Computed values

Formula	Symmetry	Case	Theory	Remark	Result
Mo₆AlPt	Pm3̄	1/1 SL	hybrid DFT (HSE06)	-	DOS near E_F (about ±0.4 eV) 0.411 states/eV per atom
Ti₂CdAu	P2₁/m	2/2 SL	BLYP	doubtful: the average over energy may be far from the value at the Fermi level itself, and can even change the other way	DOS near E_F (about ±0.4 eV) 0.882 states/eV per atom
Ta2Zn3Pt3	Pmc21	2 + 2 superlattice	AM05	-	DOS near E_F (about ±0.4 eV) 0.522 states/eV per atom
MnRhZn₂	P4/mmm	-	hybrid DFT (HSE06)	-	DOS near E_F (about ±0.4 eV) 0.338 states/eV per atom; spin polarization ratio near the Fermi energy -30.74 %; largest single-site spin moment (m_max) 4.237 μB
MnFePt2Ni4	P-4m2	2 + 2 superlattice	DFT (r2SCAN)	-	DOS near E_F (about ±0.4 eV) 0.787 states/eV per atom; spin polarization ratio near the Fermi energy -59.25 %; largest single-site spin moment (m_max) 3.770 μB
U2AsPS2	P4/nmm	2 + 2 superlattice	OFR2	-	DOS near E_F (about ±0.4 eV) 1.220 states/eV per atom; spin polarization ratio near the Fermi energy 69.68 %; largest single-site spin moment (m_max) 2.160 μB
TaMoIr4Co2	Pm	1 + 1 superlattice	DFT (r2SCAN)	-	DOS near E_F (about ±0.4 eV) 0.658 states/eV per atom
LiMgYAg	Pmm2	2 + 2 superlattice	r2SCAN-L	doubtful: the cells may differ in a second way, such as a distortion that only some of them made, so their differences needn't come from the stated change	DOS near E_F (about ±0.4 eV) 0.763 states/eV per atom
Ag₂CuNi	Cmm2	2/2 SL	DFT-PBEsol	-	DOS near E_F (about ±0.4 eV) 0.663 states/eV per atom
Ru₃Ir	P6₃/mmc	-	rev-vdW-DF2	-	DOS near E_F (about ±0.4 eV) 0.864 states/eV per atom
BaCo₃Pb₂	P6/mmm	-	OFR2	-	DOS near E_F (about ±0.4 eV) 1.281 states/eV per atom
Cu₃In	I4/mmm	-	DFT-PBEsol	-	DOS near E_F (about ±0.4 eV) 0.285 states/eV per atom
NiIn2	I4/mcm	-	DFT-PBEsol	-	DOS near E_F (about ±0.4 eV) 0.475 states/eV per atom
Ti₂Cr	I4/mmm	-	WC	-	DOS near E_F (about ±0.4 eV) 1.647 states/eV per atom
HfTiInGa	P4mm	-	DFT-PBEsol	-	DOS near E_F (about ±0.4 eV) 0.717 states/eV per atom; frequency of the highest optical mode at Γ in the computed cell 249.8 cm⁻¹
ScAgCuIn	F4̄3m	-	v2-sregTM	-	DOS near E_F (about ±0.4 eV) 0.384 states/eV per atom
Sc₃BiSeS	Pmmm	1/1 SL	MGGAC	-	DOS near E_F (about ±0.4 eV) 0.517 states/eV per atom
Ti3Ag3Pt2	R-3m	1 + 1 superlattice	DFT-PBEsol	-	DOS near E_F (about ±0.4 eV) 1.068 states/eV per atom
ordered Zr₀.₅Hf₀.₂₅Ti₀.₂₅Si	Pm	1/1 SL	DFT-PBEsol	-	DOS near E_F (about ±0.4 eV) 0.335 states/eV per atom
Nb2Mo2C3	R3m	4 + 4 superlattice	DFT (LDA)	-	DOS near E_F (about ±0.4 eV) 0.410 states/eV per atom
ordered Zr₀.₅Ti₀.₅Si	Pmmm	-	DFT-PBEsol	-	DOS near E_F (about ±0.4 eV) 0.566 states/eV per atom
LaCeCu2Si2	P-3m1	1 + 1 superlattice	DFT (LDA)	-	DOS near E_F (about ±0.4 eV) 1.863 states/eV per atom; spin polarization ratio near the Fermi energy 18.40 %; largest single-site spin moment (m_max) 0.268 μB
ordered Cd₀.₅Hg₀.₅S	P4/mmm	1/1 SL	AM05	-	DOS near E_F (about ±0.4 eV) 0.246 states/eV per atom
Hf₂AuAl	I4/mmm	-	DFT (r2SCAN)	-	DOS near E_F (about ±0.4 eV) 0.775 states/eV per atom
CdSc₂O	R3̄m	-	hybrid DFT (HSE06)	-	DOS near E_F (about ±0.4 eV) 0.438 states/eV per atom
NiAs-type IrSn	-	-	SOGGA	-	DOS near E_F (about ±0.4 eV) 0.446 states/eV per atom
Co2AlGaGe2	P21/c	2 + 2 superlattice	DFT-PBEsol	-	DOS near E_F (about ±0.4 eV) 0.561 states/eV per atom
Co₂PtCu₃	Amm2	-	DFT (LDA)	-	DOS near E_F (about ±0.4 eV) 0.943 states/eV per atom; spin polarization ratio near the Fermi energy -58.14 %; largest single-site spin moment (m_max) 1.631 μB
ScRh2NiC	P4/mmm	-	AM05	-	DOS near E_F (about ±0.4 eV) 0.631 states/eV per atom
Y₄CdPdAg₂	P4/mmm	1/1 SL	DFT (r2SCAN)	-	DOS near E_F (about ±0.4 eV) 0.653 states/eV per atom
Zr₆GeBi₂	P6̄	-	DFT-PBEsol	-	DOS near E_F (about ±0.4 eV) 0.742 states/eV per atom
HfIrNiSi₃	R3m	-	DFT (r2SCAN)	-	DOS near E_F (about ±0.4 eV) 0.273 states/eV per atom